a two-layer MoSSe stack with atomic planes S, Mo, Se, Se, Mo, S from bottom to top, in AbA AbA stacking (out-of-plane pressure of 4 GPa, stacking labeled bottom to top, anions in uppercase) was studied in rev-vdW-DF2 (remark: not checked against measurements; sensitive to the choice of valence shells), where its energy (enthalpy) relative to AbA BcB stacking equals 195.42 meV per unit cell and its interlayer spacing between the facing atomic planes equals 3.430 Å.